First-principles data

Q: What does DFT (PBEsol) give for 4H-ZnS in P63mc (+1.5% biaxial strain in the (0001) plane, other dimensions held)?
A: The lowest optical phonon at the zone centre (negative if imaginary) is 53.61 cm⁻¹, the mean electronic relative permittivity is 6.045 and the long-wavelength refractive index (mean over directions) is 2.459.
When unstrained ZnS (phase not stated) is measured, the refractive index is 2.4 (at 532 nm). When unstrained ZnS (zincblende, F-43m) is measured, the electronic permittivity is 5.07.

Q: What does r2SCAN meta-GGA give for PdZrP2 in P4/nmm?
A: The lowest optical phonon at the zone centre (negative if imaginary) is -100.5 cm⁻¹.

Task: estimate the vdW-DF-cx result for tetragonal Cu₂ZnTiS₄ in I-42m.
Answer: lowest optical phonon at the zone centre (negative if imaginary) 54.07 cm⁻¹

Q: What does MACE-MPA-0 (machine-learned potential) give for Ba2BiTaO6 in Amm2?
A: The lowest optical phonon at the zone centre (negative if imaginary) is 13.70 cm⁻¹.

Q: What does DFT (PBEsol) give for tetragonal ordered Ga₀.₅Al₀.₅P in P-4m2 (-1.6% biaxial strain in the (100) plane)?
A: The lowest optical phonon at the zone centre (negative if imaginary) is 111.7 cm⁻¹.

Q: What does DFT (PBE) give for half-Heusler LuNiBi in F-43m (-1% biaxial strain in the (001) plane)?
A: The lowest optical phonon at the zone centre (negative if imaginary) is 121.4 cm⁻¹.

Task: estimate the MACE-MPA-0 (machine-learned potential) result for monoclinic MgZn₅O₆ in Cm.
Answer: lowest optical phonon at the zone centre (negative if imaginary) 79.31 cm⁻¹

Task: estimate the DFT (PBE) result for tetragonal MgSnN₂ in P-4m2.
Answer: lowest optical phonon at the zone centre (negative if imaginary) 194.3 cm⁻¹

Q: What does DFT-LDA give for Al5InSb6 in P31m?
A: The lowest optical phonon at the zone centre (negative if imaginary) is 40.86 cm⁻¹.

Task: estimate the SevenNet-l3i5 (machine-learned potential) result for tetragonal Ca₂AlTaO₆ in P4/mmm.
Answer: lowest optical phonon at the zone centre (negative if imaginary) -60.00 cm⁻¹

Task: estimate the PET-OMat-S (machine-learned potential) result for rhombohedral NaBiS₂ in R-3m.
Answer: lowest optical phonon at the zone centre (negative if imaginary) 84.01 cm⁻¹

Task: estimate the SevenNet-l3i5 (machine-learned potential) result for rhombohedral ordered LiTa₀.₅Nb₀.₅S₃ in R-3.
Answer: lowest optical phonon at the zone centre (negative if imaginary) -79.95 cm⁻¹